DFT results

ordered Ta0.5Nb0.5P [Imm2], ε_[010] = +1%, uniaxial by DFT-r2SCAN → volume per atom 15.9 Å³/atom
indium copper oxide InCuO [P2/c], ε_[100] = +3%, uniaxial by DFT-PBEsol → distance from copper to the furthest atom in its first coordination sphere 1.810 Å
layered hexagonal aluminum nitride, P63/mmc before relaxation by LDA (VWN) (remark: doubtful: it includes the strain energy of another functional's geometry) → energy difference ΔE with respect to the zincblende phase 68.17 meV/atom
LiAlPtSn [F-43m] by DFT-PBEsol (remark: without LO-TO splitting) → highest-frequency Γ mode without LO–TO splitting 334 cm-1